Mg3W2O10 [Pbcn]
functional: r²SCAN+U
ρ: 5.96 g/cm³
decomposition energy ΔEd (compound minus competing phases): 129 meV atom⁻¹

CoPtN [P4/mmm]
functional: r²SCAN
ρ: 13.55 g/cm³
decomposition energy ΔEd (compound minus competing phases): 420 meV atom⁻¹
cohesive energy per atom: 4.74 eV per atom
electronic DOS g(EF): 0.63 per eV per atom

Ga2O3 (gallium oxide) [Ia-3]
functional: r²SCAN
ρ: 6.27 g/cm³
decomposition energy ΔEd (compound minus competing phases): 34 meV atom⁻¹
cohesive energy per atom: 4.89 eV per atom
experiment: Ga2O3 (α (corundum), R-3c): density 6.4762 g/cm³ (297 K, X-ray density); Ga2O3 (β, monoclinic, C2/m): cohesive energy 4.9031 eV per atom (0 K)

CaAg2O4 [C2/c]
functional: r²SCAN
ρ: 4.97 g/cm³
decomposition energy ΔEd (compound minus competing phases): 135 meV atom⁻¹
cohesive energy per atom: 3.72 eV per atom

SrRuO3(O2) [P-1]
functional: r²SCAN+U
ρ: 4.38 g/cm³
decomposition energy ΔEd (compound minus competing phases): 54 meV atom⁻¹

Bi2S3 (bismuth sulfide) [Fddd]
functional: r²SCAN+rVV10
ρ: 6.07 g/cm³
decomposition energy ΔEd (compound minus competing phases): 46 meV atom⁻¹
cohesive energy per atom: 3.27 eV per atom
experiment: Bi2S3 (Pnma): cohesive energy 2.89 eV per atom (heats of formation); Bi2S3 (bismuthinite, stibnite type, Pnma): density 6.8081 g/cm³ (299 K, X-ray diffraction)

Au5Bi2Sb4 [P-3m1]
functional: r²SCAN+D4
ρ: 11.68 g/cm³
electronic DOS g(EF): 0.44 per eV per atom

LiTiIO6 [R-3]
functional: r²SCAN+rVV10
ρ: 4.36 g/cm³
decomposition energy ΔEd (compound minus competing phases): 95 meV atom⁻¹
cohesive energy per atom: 4.41 eV per atom

Cu24AsSe6S5 [P1]
functional: PBEsol
ρ: 6.71 g/cm³
decomposition energy ΔEd (compound minus competing phases): 39 meV atom⁻¹
electronic DOS g(EF): 0.15 per eV per atom

Rh2ZnGe2 [P-3m1]
functional: r²SCAN
ρ: 8.92 g/cm³
cohesive energy per atom: 4.41 eV per atom
electronic DOS g(EF): 0.456 per eV per atom

Nb2CSe2 [R-3m]
functional: r²SCAN
ρ: 6.63 g/cm³
decomposition energy ΔEd (compound minus competing phases): 37 meV atom⁻¹
cohesive energy per atom: 5.98 eV per atom
electronic DOS g(EF): 0.15 per eV per atom

CaAg3HfTa3O12 [R3c]
functional: r²SCAN
ρ: 8.60 g/cm³
decomposition energy ΔEd (compound minus competing phases): 35 meV atom⁻¹
cohesive energy per atom: 6.35 eV per atom

Co5B2As [I4/mcm]
functional: r²SCAN
ρ: 8.38 g/cm³
decomposition energy ΔEd (compound minus competing phases): 79 meV atom⁻¹
cohesive energy per atom: 4.98 eV per atom
electronic DOS g(EF): 0.26 per eV per atom

Mg3C4H4I6 [P-3]
functional: r²SCAN
ρ: 3.70 g/cm³
decomposition energy ΔEd (compound minus competing phases): 33 meV atom⁻¹
cohesive energy per atom: 3.78 eV per atom

TlBi2Te4 [R-3m]
functional: rev-vdW-DF2
ρ: 7.87 g/cm³
decomposition energy ΔEd (compound minus competing phases): 53 meV atom⁻¹
electronic DOS g(EF): 0.75 per eV per atom

ScAlP2 [P3m1]
functional: r²SCAN
ρ: 2.75 g/cm³
decomposition energy ΔEd (compound minus competing phases): 237 meV atom⁻¹
cohesive energy per atom: 4.58 eV per atom